First-principles data

Within DFT (r2SCAN), the V-Ir-Ga compound V4Ir5Ga (P4/mmm) is found to have a Fermi-level DOS projected onto V 3d orbitals (per eV per V atom) of 0.98, a Fermi-level DOS projected onto Ir 5d orbitals (per eV per Ir atom) of 0.32, a Fermi-level DOS projected onto Ga 4s orbitals (per eV per Ga atom) of 0.020 and a Fermi-level DOS projected onto Ga 4p orbitals (per eV per Ga atom) of 0.082.
Nb5Mn4Fe (P4/mmm) was studied in DFT (r2SCAN), where its Fermi-level DOS projected onto Nb 4d orbitals (per eV per Nb atom) equals 0.40, its Fermi-level DOS projected onto Mn 3d orbitals (per eV per Mn atom) equals 0.37 and its Fermi-level DOS projected onto Fe 3d orbitals (per eV per Fe atom) equals 0.86.
the Ca-Ag-Sn compound Ca4Ag3Sn (R-3m) was studied in DFT (r2SCAN), where its Fermi-level DOS projected onto Ca 3d orbitals (per eV per Ca atom) equals 0.45, its Fermi-level DOS projected onto Ag 4d orbitals (per eV per Ag atom) equals 0.024, its Fermi-level DOS projected onto Sn 5s orbitals (per eV per Sn atom) equals 0.025 and its Fermi-level DOS projected onto Sn 5p orbitals (per eV per Sn atom) equals 0.23.
Within DFT (r2SCAN), BaNi2P3 (Cmcm) is found to have a Fermi-level DOS projected onto Ba 5d orbitals (per eV per Ba atom) of 0.16, a Fermi-level DOS projected onto Ni 3d orbitals (per eV per Ni atom) of 0.36 and a Fermi-level DOS projected onto P 3p orbitals (per eV per P atom) of 0.25.